compound & space group & case & theory & remark & result \\
\hline
ordered Hf0.5Zr0.5Si0.5Ge0.5O4 & P2, #3 & (2,2) superlattice & PBE & - & directionally averaged hole effective mass (harmonic mean) 1.516 mₑ \\
SnSiC2 & P63mc & - & HSE06@PBE & - & computed electronic band gap 1.94 eV \\
NiMnFe2B4 & Pm, #6 & (1,1) superlattice & PBE & - & net spin moment 0.41 μ_B/atom \\
PtCs2C2 & P-3m1, #164 & - & PBE & - & average electron effective mass 0.34 mₑ \\
SnPbCSi & Pm & 2 + 2 superlattice & PET-OMAD-S (machine-learned potential) & - & formation energy per atom 0.87 eV per atom \\
Sb2SeTe2 & - & isolated sheet, double layer, no relative rotation, selenium above deeper-lying tellurium & PBE+D3 & doubtful & valence band maximum below the vacuum level 4.24 eV \\
ScSbSe2Te & - & isolated sheet, bilayer, 0° twist, Te atop Sb & PBE+D3(BJ) & doubtful & work function 3.86 eV \\
ordered Ta0.5Nb0.5Re & C2/m, #12 & - & MACE-MPA-0 (machine-learned potential) & - & Debye temperature from elastic constants 360.6 K \\
CdSc2Se4 & - & sheet, two layers, turned 180°, Se over Sc & HSE03 & doubtful & electron affinity (EA) 3.88 eV \\
Cr & Im-3m & - & PBEsol & - & density of states within about 0.4 eV of the Fermi energy 0.730 states/eV per atom; directionally averaged bare plasma frequency 7.293 eV; directionally averaged resistivity–mean free path product 5.805 10⁻¹⁶ Ω m² \\
GeSb2Se4 & - & sheet, two layers, parallel, Se over Se & rev-vdW-DF2 & doubtful & work function 4.72 eV \\
CdHgS2 & Pmn21 & - & PW91 & - & directionally averaged hole effective mass (harmonic mean) 0.153 mₑ \\
HfZrV4 & Pmma & 2 + 2 superlattice & SCAN & doubtful: it includes the strain energy of another functional's geometry & formation energy per atom 0.04 eV per atom \\
ordered Mo0.5W0.5SeTe & P-6m2, #187 & (1,1) superlattice & MACE-MPA-0+D3(BJ) (machine-learned potential) & - & B_0 61 GPa \\
ordered Al0.5Ga0.5Sb0.25As0.75 & P3m1, #156 & (2,2) superlattice & PET-MAD-S 1.6 (machine-learned potential) & - & mean atomic volume 24.3 A^3/atom \\
HfSSe & - & isolated sheet, parallel-stacked bilayer, S on top of S & PBEsol & - & valence band maximum below the vacuum level 5.72 eV \\